Q: What does r2SCAN molecular dynamics give for a recoiling Si atom in Si (Fd-3m) (bonded to 4 Si, 144-atom cell at 0 K, kicked about 3° off [211], 22° from pointing at a bonded neighbour, on a line that passes 0.9 Å from the Si atom 2.2 Å ahead) (remark: not checked against measurements; may be too low, as the damage wasn't relaxed; from the kinematics of one head-on collision with a free atom)?
A: The minimum xenon ion kinetic energy to reach the recoil threshold for any stable defect is 25.8 eV and the knock-on threshold E$_{th}$ (incident electron energy, any stable defect) is 165 keV.

Task: estimate the r2SCAN molecular dynamics result for a PKA on the O sublattice of SiO$_2$ (α-quartz form, 0 K, 180-atom system, knock-on in the [-0.78 1 -0.22 -0.16] direction of an atom with 2 bonded Si neighbours, aimed 89° away from one, initial line of flight missing the O site 3.5 Å ahead by 0.8 Å) (remark: this method missed its lab check in oxides; from the kinematics of one head-on collision with a free atom).
Answer: minimum xenon ion kinetic energy to reach the recoil threshold for any stable defect 32.3 eV and knock-on threshold E$_{th}$ (incident electron energy, any stable defect) 84.2 keV